Simulation summary

calcite CaCO3 [R-3c, rhombohedral], (0001) in-plane biaxial strain of +1.6%, no out-of-plane cell relaxation
functional: DFT (PBEsol)
computed VBM–CBM gap: 5.0 eV

Hf2Ti2C3N [R3m], -0.8% uniaxial strain along [1-100]
functional: DFT (PBE)
mean lateral strain ε_lat: 0.163 %

In2AlGaN4 [Cm], +1% biaxial strain in the (100) plane
functional: MS2
average volume per atom: 13 Å3/atom

Nb2 Zr7 [P-6m2, hexagonal]
functional: PET-MAD-S 1.6 (machine-learned potential)
elastic modulus C44: 24.78 GPa